formula  system  method  remark  result
Si(111), with one H on each top Si atom, after adsorbing 2.6 HCl per nm²  1.15 nm² cell  rev-vdW-DF2//r2SCAN+rVV10  a rebuilt layer, which a real surface needn't reach; r2SCAN+rVV10 missed its lab check on level shifts  shift of the vacuum level from the unmodified surface (against the potential deep in the slab) 0.37 eV
SrTiO3 with the perovskite structure  (110) film at +2% biaxial strain, space group Cc, pseudocubic axes a ≤ b  PBEsol  the same calculation in r2SCAN+rVV10 missed its lab check; the cell is polar, so this may be a frozen ferroelectric's response; r2SCAN+rVV10 missed a lab check of how strain shifts anatase's soft mode; omits the quantum motion that keeps real SrTiO3 non-polar  soft-mode frequency along a 98 cm-1; soft-mode frequency along b 98 cm-1; soft-mode frequency along c 50 cm-1; soft-mode share of the ionic permittivity along a 0.15; soft-mode share of the ionic permittivity along b 0.15; soft-mode share of the ionic permittivity along c 0.32
gaseous SiFBr2I  name: dibromofluoroiodosilane  r2SCAN-D4//ωB97X-D3(BJ)  not checked against measurements  adiabatic electron affinity 1.49 eV; anion vertical detachment energy 2.82 eV
ligand-exchange pathway from SiF4 + Si2H6 to SiHF3 + SiH3SiH2F in the gas phase  -  transition-state theory with Eckart tunneling on r2SCAN-D4//ωB97X-D3(BJ)  not checked against measurements  log10 of the rate constant in cm³ molecule⁻¹ s⁻¹ (100 °C, high-pressure limit) -36.7; log10 of the rate constant in cm³ molecule⁻¹ s⁻¹ (200 °C, high-pressure limit) -31.8; log10 of the rate constant in cm³ molecule⁻¹ s⁻¹ (300 °C, high-pressure limit) -28.6; log10 of the rate constant in cm³ molecule⁻¹ s⁻¹ (400 °C, high-pressure limit) -26.3
ligand-exchange pathway from TiI4 + AlH3 to TiHI3 + AlH2I in the gas phase  -  CCSD(T)//ωB97X-D3(BJ)  not checked against measurements  reaction enthalpy at 298 K 28.2 kJ/mol
Ru(0001)-(2×2) with 0.25 ML of O in hcp sites  surface Ru atom (bonded to 9 Ru, and to I of the adsorbate; 1.2 Å below the adsorbate-free surface's top heavy atom; one of 5 alike) beside reacted SiI4 (split into ISi (on O and Ru) and 3 × I (on Ru)), adsorption density 0.99 nm⁻²  r2SCAN on r2SCAN+rVV10 geometries  other products may be lower  Bader charge of Ru (ground state) 0.03 e; Bader charge of Ru (with the core hole, counting its charge) -0.26 e; range of the initial-state Ru 3d5/2 shifts over the like atoms (highest less lowest) 0.23 eV
the Mo adatom on Al-terminated A15 Mo3Al(210)  ideal cut, lowest-energy termination  RPBE  the same calculation in r2SCAN missed its lab check on pure metals' adatoms; this ideal face wouldn't be stable in equilibrium  migration barrier (along [001]) 1.26 eV; activation energy of diffusion, formation plus migration (along [001], stoichiometric crystal at 300 °C) 1.60 eV
Si(001)/SiO2/Hf0.5Zr0.5O2 stack  mean line of the regular Zr atoms inside the amorphous Hf0.5Zr0.5O2 in a stack  PBEsol ΔSCF on HSE06 geometries  one small model of the interface  difference of the Zr 3d binding energy from that of gaseous ZrF4 (the solid's counted from the valence band maximum of Si, and the gas's from the vacuum level) -8.22 eV
gas-phase dissociative ionization e⁻ + BH3(OMe2) → BH3 + Me2O⁺ + 2 e⁻  -  ωB97M-V//ωB97X-D3(BJ)  not checked against measurements  thermochemical threshold energy at 0 K 10.51 eV
fully OH-covered 4H-SiC(0001) with one OH on each top Si site  reaction O-H* + RuO4 → O-RuO3(OH)*, supercell area 0.98 nm², p_gas = 10 Pa  transition-state theory on r2SCAN+rVV10  this method missed its lab check on sticking probabilities; a higher saddle may lie on the way; on the hexagonally stacked one of this polytype's two terraces; the path was followed in a higher electronic state  log10 of the reverse rate constant in s⁻¹ (250 °C) 11.3
non-crystalline In–Ga–Zn oxide with [In]:[Ga]:[Zn] = 1:1:2  Ga atom (bonded to 4 O; 3.69 Å from the defect) at an O vacancy holding one H (charge -1; as H on metal; the missing O was bonded to 1 In, 1 Ga and 2 Zn; nearest metals Zn at 1.9 Å, Zn at 1.9 Å, In at 2.5 Å, Ga at 2.9 Å and In at 3.4 Å)  LAK on r2SCAN geometries  such values missed their lab check; a learned potential made the glass; it may ionize in a larger cell; metals trap two of the electrons, and in HSE06 such forms are almost never as stable as charge +1; includes a lasting rearrangement of the glass  quadrupole coupling C_Q of ⁷¹Ga 21.1 MHz
pristine (100) surface of TiN  reaction Hf(OiPr)4 → C12H27HfO4* + H* (by C-H scission, with the H going to the surface's N; Hf(OiPr)4 = tetraisopropoxohafnium), supercell area 1.78 nm², p_gas = 10 Pa  transition-state theory on optB88-vdW//r2SCAN+rVV10  r2SCAN+rVV10 missed its lab check on sticking probabilities  log10 of the rate constant of the reaction from the adsorbed state in s⁻¹ (250 °C) 0.5